{"formula": "SrIrAl6", "sg": "P4/mmm", "xc": "r²SCAN", "formation energy from the elements [eV atom⁻¹]": -0.5}
{"formula": "Nb3Mg5La7BaO24", "sg": "P1", "xc": "r²SCAN", "formation energy from the elements [eV atom⁻¹]": -3.4}